- Ge(100)-(2×1) with each dimer capped by two Cl, one per atom, plus 3.1 adsorbed O per nm², removal of one surface atom as GeCl(g), 1.28 nm^2 surface supercell: HSE06//r2SCAN+rVV10 (remark: not checked against measurements; a rebuilt layer, which a real surface needn't reach; an upper bound) removal energy of the most easily removed site found, with surface species providing any ligands 3.76 eV
- initially bare TiN(100), after adsorbing 11.2 I per nm², removal of one surface atom as TiI4(g), 0.71 nm² cell: r2SCAN+rVV10 (remark: not checked against measurements; a rebuilt layer, which a real surface needn't reach; an upper bound) removal energy of the most easily removed site found, with surface species providing any ligands -0.02 eV